Calculated properties

BaSrSnTe3 (space group C2) | DFT (PBEsol) | V/N 37.1 Å^3/atom
Ge$_{2}$Si$_{5}$C$_{5}$ (space group P3m1, No. 156), Ga$_{Si}$ center (site 3 of 5), 1 out of 20 | r2SCAN meta-GGA | lattice parameter a 3.182 Å | c lattice constant 16.76 Å | mean dopant–neighbour distance over the 4 closest atoms 2.430 Å | relative variation of the volume per atom -0.105 %
aluminium diboride (space group P6/mmm, No. 191), (10-11) slab, 18.3 Å thin film | DFT (PBEsol) | E$_{surf}$ 1.73 J m⁻²
Al, (10-11) film, about 11 Å thick | optB86b-vdW | average DOS within approximately ±0.2 eV of the Fermi level 0.483 states/eV per atom
Au$_{4}$NiY$_{5}$ (space group P4/mmm, No. 123), (110) slab, 9.9 Å thin film | DFT (PBEsol) | E$_{surf}$ 1.08 J m⁻²
Au$_{2}$NiMg$_{4}$ (space group R-3m, No. 166), (10-10) slab, 3.9 Å thin film | r2SCAN meta-GGA | mean nearest-neighbour (NN) spacing 2.596 Å | slab thickness between the outermost nuclei 3.182 Å | minimum distance between any two atoms 2.420 Å
WSTe (space group Pm, No. 6), free-standing 2D crystal, 2 layers thick | sX-LDA (remark: doubtful) | hole effective mass (harmonic mean over directions) 1.260 m_0
beta1-Cu3Al (space group Fm-3m), V substituting for Cu (next to 4 Al and 4 Cu), 1 in 24 | r²SCAN+D3(BJ)-ATM | substitution energy 0.79 eV
ScCa$_{2}$O$_{3}$ (space group Immm, No. 71), (001) slab, 4.9 Å thin film | DFT (PBEsol) | WF 2.88 eV
Zn$_{6}$Fe (space group Fm-3m, No. 225), Mn$_{Fe}$ center, 1 out of 4 | r2SCAN meta-GGA | average DOS within approximately ±0.4 eV of the Fermi level 0.343 states/eV per atom | spin polarization near the Fermi level -10.70 % | total spin moment per cell 5.396 μ_B | maximum site-projected spin moment 2.549 μ_B
RuIr2Co (space group P4/mmm), (110) surface, 3.8 Å film | HISS | calculated energy band gap 0.00 eV
RhCrHf$_{2}$ (space group P4/mmm, No. 123), (110) slab, 6.8 Å thin film | HSE06 hybrid DFT | average DOS within approximately ±0.2 eV of the Fermi level 0.529 states/eV per atom | spin polarization near the Fermi level -35.89 % | maximum site-projected spin moment 3.755 μ_B
tantalum(IV) telluride, Bi$_{Ta}$ center in a sheet, 1 out of 12 | r2SCAN meta-GGA | WF 5.09 eV
hexagonal gadolinium(III) hydride (space group P-3c1, No. 165), neutral v$_{H}$ center (5-fold site), Gd-rich case, periodic cell with 24 atoms | HSE06 hybrid DFT (remark: doubtful: it includes the strain energy of another functional's geometry) | formation energy E$_{f}$ -0.05 eV
Be$_{4}$SiC$_{3}$N$_{8}$ (space group C2, No. 5) | r2SCAN meta-GGA | V/N 6.7 Å^3/atom
Ni$_{4}$MoTiSi$_{9}$ (space group Cm, No. 8), neutral Ni$_{i}$ center, 45-atom supercell | r2SCAN meta-GGA | largest displacement of a host atom 0.130 Å
Ni$_{2}$TbB$_{2}$C (space group I4/mmm, No. 139), (100) slab, 7.0 Å thin film | HSE12 | calculated energy band gap 0.00 eV
Ga$_{3}$In$_{2}$PSb$_{4}$ (space group Cm, No. 8) | AM05 | calculated energy gap between occupied and unoccupied states 0.000 eV
RhIr$_{8}$ (space group I4/mmm, No. 139), (100) slab, 12.2 Å thin film | HSE06 hybrid DFT | average DOS within approximately ±0.2 eV of the Fermi level 0.851 states/eV per atom
β-ZnP2 (space group P2_1/c, no. 14), B at the Zn position (site 1 of 2), 1 in every 8 substituted | HSE12 | calculated energy gap between occupied and unoccupied states 0.000 eV
In15FeSe16 (space group P3m1) | PBEsol+SOC (remark: doubtful: the moment doesn't fit the electron count, so bands are partly filled on this k-mesh) | maximum site-projected spin moment 3.323 μ_B | highest atom-resolved orbital moment m$_{L}$ in absolute value 0.111 μ_B
Ca$_{7}$Ba$_{2}$Se$_{3}$Te$_{6}$ (space group Cm, No. 8) | rev-vdW-DF2 | hole effective mass (harmonic mean over directions) 0.324 m_0
Ta3Mo (space group P4/nmm), (101) surface, 9.4 Å film | DFT (PBEsol) | calculated energy band gap 0.00 eV
Ru (space group R-3m) | WC | average DOS within approximately ±0.2 eV of the Fermi level 0.867 states/eV per atom | avg. Fermi velocity v$_{F}$ 5.413 10⁵ m/s